Computed values

| Formula | Space group | Theory | Theoretical minimum vertical band gap [eV] |
|---|---|---|---|
| Al2GeSiO7 | Cm | PBE0@PBE | 6.361 |
| CdMg4SSe4 | Imm2 | HSEsol | 3.057 |